Simulation summary

Formula & Symmetry & System & Functional & Remark & Result \\
\hline
super-Cmcm indium(III) antimonide & - & (1 1 0) surface plane, 8.7 Å film & r2SCAN+rVV10 & doubtful: the cells may differ in a second way, such as a distortion that only some of them made, so their differences needn't come from the stated change & average DOS within approximately ±0.2 eV of the Fermi level 0.300 states/eV per atom \\
scandium triiodide (ScI$_{3}$) & - & Lu$_{Sc}$ in a sheet, 1 in 8 & GGA-PBEsol & - & ionization potential (IP) 6.19 eV \\
1T-TaS2 & P-3m1 & Ge substituting for Ta, 1 in 9 & SG4 & doubtful: it includes the strain energy of another functional's geometry & substitution energy 2.43 eV \\
MnFe4 & Fmmm & (010) surface, 3.9 Å film & r²SCAN & doubtful & WF 4.84 eV \\